DFT results

- orthorhombic TiCo2CuAlGa (Amm2): PET-OMat-S (machine-learned potential) relative energy vs. the Pmm2 ordering with 50% heteroatomic pairs 4.094 meV atom⁻¹